First-principles data

barium iodide (Fm-3m) by r2SCANh -> calculated least direct gap 4.57 eV, calculated band gap with spin-orbit coupling 4.51 eV, density 4.51 g/cm³, energy above competing phases 9 meV/atom; vs measured: BaI2 (C23, Pnma): density = 5.15 g/cm³